Computed values

- N on O's site with added H near the interface of amorphous Al2O3 on β-Ga2O3(-201), 3.3 Å inside β-phase Ga₂O₃ from interface #1: r²SCAN (remark: one site in one model; the same calculation in HSE06 missed its lab check) charge transition level (CTL) +2/0 with the β-Ga₂O₃ VBM set to zero 0.29 eV
- oxygen vacancy close to the interface between amorphous SiO₂ and (010) β-Ga₂O₃, 5.3 Å from interface 1 on the β-Ga₂O₃ side, 3-fold Ga-coordinated site: HSE06 (remark: one site in one model; a metastable level; this method missed its lab check) charge transition level (CTL) +2/+1 with the β-Ga₂O₃ VBM set to zero 3.23 eV, transition level below conduction band of β-Ga2O3 (+2/+1) 0.96 eV, E(+2/+1) − E_V, with E_V of amorphous SiO₂ 3.67 eV, conduction band minimum of amorphous SiO₂ minus the (+2/+1) charge transition level 3.80 eV, charge transition level (CTL) +1/0 with the β-Ga₂O₃ VBM set to zero 2.55 eV, transition level below conduction band of β-Ga2O3 (+1/0) 1.64 eV